AlGa₃In₄N₈ (space group Cm, no. 8), Vac_N× defect (site 2 of 8), supercell size: 32 atoms / HSE06 / calculated widest gap near the Fermi level: 1.692 eV / net spin moment of the cell: 1 μB / largest spin moment on one atom: 0.070 μB
SiTa₂ (space group I4/mcm, no. 140) / r2SCAN+rVV10 / density of states within about 0.4 eV of the Fermi level: 0.539 states/eV per atom